First-principles data

| Compound | Space group | System | Functional | Result |
|---|---|---|---|---|
| PdNi | Pmmn | (100) surface, 9.4 Å film | PET-OMat-S (machine-learned potential) | surface formation energy 1.78 J/m2 |
| LaAsTe | Pnma | neutral As on the Te site, 24-atom simulation cell, with respect to the elemental phases | PET-MAD-S 1.6 (machine-learned potential) | ΔEf 1.41 eV |
| α-germanium | - | (001) surface, 10.0-Å-thick slab passivated with hydrogen | GGA-PBEsol | VBM depth below vacuum 4.71 eV |
| Fe2CoNi | P4/mmm | - | DFT-LDA | net spin moment 1.16 μB/atom |